Computed values

the aqueous cleavage of the Si-O bond of Si(OH)3-OSi(OH)3 (a cluster model of SiO2) by H2SO4, 3 further explicit waters, etchant at 1 mol/L, its parts already together, an alternative to the lowest path found, associative path; ωB97M-V/C-PCM//B3LYP-D4 (remark: this method missed its lab check); Gibbs energy barrier at 25 °C (largest rise from the reactants or any minimum reached first) 63.4 kJ/mol
the gas-phase reaction Zn(NHMe)2 → ZnH(NHMe) + HN=CH2; transition-state theory on CCSD(T)//PBE0-D3(BJ) (remark: not checked against measurements); log10 of the high-pressure rate constant in s⁻¹ (200 °C) -7.0; log10 of the high-pressure rate constant in s⁻¹ (300 °C) -3.5; log10 of the high-pressure rate constant in s⁻¹ (400 °C) -1.0